Formula; Space group; System; Theory; Remark; Equilibrium E_a for Zr-vacancy-assisted diffusion from the ground-state site, Zr-rich [eV]; Equilibrium activation energy for diffusion by the Zr vacancy mechanism, relative to its most stable site (Si-rich limit) [eV]
orthorhombic zirconium disilicide; Cmcm, orthorhombic; Re impurity, chemical potentials bounded by the elemental phases or spontaneous vacancy formation, competing compounds not considered; DFT (r2SCAN); "this method missed its lab check; this route is in doubt"; 9.36; 6.19